Simulation summary

TiIr2Ga in #123 was studied in DFT-PBEsol, where its elastic constant C13 equals 201.2 GPa, its elastic constant C33 equals 325.8 GPa, its elastic constant C44 equals 105.5 GPa, its Drude plasma energy (mean over directions) equals 6.172 eV, its Drude plasma energy (in the basal plane) equals 5.746 eV and its Drude plasma energy (along c) equals 6.946 eV.
Within DFT-PBEsol, K2ScO6Cl in #225 is found to have a lowest optical phonon at the zone centre (negative if imaginary) of 17.94 cm⁻¹.
Within SCAN+rVV10, Mg4Zn3O7 in I4/mmm (-4.5% biaxial strain in the (001) plane, other dimensions held) is found to have a calculated band gap of 2.6 eV.
Within DFT-PBEsol, TaNbV3 in #8 (external pressure of 9 GPa) is found to have a lowest optical phonon at the zone centre (negative if imaginary) of 141.7 cm⁻¹.
CsZnAs in #194 was studied in HSEsol, where its calculated band gap equals 1.0 eV.
Zr2Cu3Si in #166 (constrained to the Zr2Rh3Si lattice) was studied in DFT-r2SCAN, where its density of states within about 0.2 eV of the Fermi level equals 0.481 states/eV per atom, its spin polarisation near the Fermi level equals 0.54 %, its largest spin moment on one atom equals 0.713 μB, its Drude plasma energy (mean over directions) equals 3.931 eV, its Drude plasma energy (in the basal plane) equals 3.657 eV and its Drude plasma energy (along c) equals 4.428 eV.
Within DFT-r2SCAN, CsTlIn2Br4 in #10 (constrained to the CsTlIn2I4 lattice) is found to have a lowest optical phonon at the zone centre (negative if imaginary) of -54.46 cm⁻¹, a mean electronic relative permittivity of 3.539 and a long-wavelength refractive index (mean over directions) of 1.881.
Within PET-OMAD-S (machine-learned potential), MgBeZn2Se4 in #160 is found to have a shear modulus (Hill average) of 25.64 GPa, a Young's modulus (Hill average) of 67.29 GPa, an elastic constant C11 of 97.01 GPa, an elastic constant C12 of 40.87 GPa, an elastic constant C13 of 36.15 GPa and an elastic constant C33 of 117.2 GPa.
Within DFT-HSE06, VRhSb in #216 is found to have a density of states within about 0.2 eV of the Fermi level of 0.542 states/eV per atom, a spin polarisation near the Fermi level of 20.29 % and a largest spin moment on one atom of 1.905 μB.
ordered Cs0.5Rb0.5NaS in #99 was studied in DFT-PBEsol (remark: without LO-TO splitting), where its top optical phonon equals 221 cm⁻¹.
KSrAs in #216 was studied in DFT-PBEsol, where its energy of formation equals -0.7 eV per atom.
In3AlSe6 in R3 (+1.5% biaxial strain in the (0001) plane) was studied in DFT-r2SCAN (remark: doubtful: the gap is so narrow that the bands may be crossed or inverted), where its calculated band gap equals 0.1 eV.
orthorhombic NiGe in #62 (biaxial ε∥ = -3%, (001) plane) was studied in HSE12s, where its lowest optical phonon at the zone centre (negative if imaginary) equals 104.9 cm⁻¹.
La6As2SbBi3 in #12 (external pressure of 3 GPa) was studied in r2SCAN+SOC, where its density of states within about 0.4 eV of the Fermi level equals 0.185 states/eV per atom.
CaIrNiSi2 in #119 was studied in vdW-DF2, where its volume equals 17 Å³ per atom.
ordered Sr0.5Ca0.5O in #123 (superlattice, 1/1 stacking) was studied in HSE06+BSE, where its refractive index at 589 nm with excitons equals 2.082.
ZnS in #156 (biaxial ε∥ = -0.5%, (10-10) plane) was studied in DFT-PBEsol, where its lowest optical phonon at the zone centre (negative if imaginary) equals 32.77 cm⁻¹.
Within DFT-r2SCAN, ScMn2Si2 in #139 (constrained to the DyMn2Si2 lattice) is found to have a density of states within about 0.2 eV of the Fermi level of 0.621 states/eV per atom, a spin polarisation near the Fermi level of -16.06 % and a largest spin moment on one atom of 2.551 μB.
Within DFT-r2SCAN, YZn3InO6 in #160 is found to have an energy of formation of -2.0 eV per atom.
Within OFR2, NiZn2Al6 in #189 is found to have a volume of 15 Å³ per atom.
Within DFT-PBEsol, NbSi2C3 in P63mc is found to have a lowest optical phonon at the zone centre (negative if imaginary) of 43.80 cm⁻¹.
Within DFT-r2SCAN, ScSe in #194 (constrained to the ScTe lattice) is found to have a mean distance to the nearest neighbour of 2.955 Å and a mean distance from the Se site to its 6 nearest neighbours of 2.955 Å.
ordered InAs0.2Sb0.8 in #82 was studied in DFT-PBEsol, where its bulk modulus equals 45 GPa.
Within MACE-MPA-0 (machine-learned potential), ZrPt6Si4 in #187 (constrained to the ZrNi6Si4 lattice) is found to have a lowest optical phonon at the zone centre (negative if imaginary) of 62.43 cm⁻¹.
Within rev-vdW-DF2, As4Se3 in #166 (+0.75% [1-100] uniaxial strain) is found to have an energy relative to the unstrained cell of 0.259 meV/atom and a uniaxial stress, positive in tension of 0.537 GPa.
Within MACE-MPA-0 (machine-learned potential), Rb2Li2OBr2 in I4/mmm is found to have an elastic constant C44 of 7.27 GPa and a Poisson's ratio (Hill average) of 0.278.
Within DFT-r2SCAN, Cr7Ir in #139 (remark: doubtful) is found to have a density of states within about 0.2 eV of the Fermi level of 0.566 states/eV per atom, a spin polarisation near the Fermi level of 86.68 % and a largest spin moment on one atom of 2.825 μB.
YCo2BSi in I4mm (on the lattice of ScCo2BSi) was studied in DFT (LDA), where its density of states within about 0.2 eV of the Fermi level equals 0.370 states/eV per atom.
Within rMS-RPBEl, CaLa2Te3 in #164 is found to have an energy of formation of -1.6 eV per atom.
Within DFT-r2SCAN, Ca4Cu3AuGa2 in #8 (biaxial ε∥ = -1%, (001) plane) is found to have a calculated band gap of 0.0 eV.
Sr2ZnAsSb in P21/m was studied in DFT-HSE06, where its energy of formation equals -1.0 eV per atom.
ZrV2CN2 in #44 was studied in DFT-r2SCAN, where its calculated band gap equals 0.0 eV.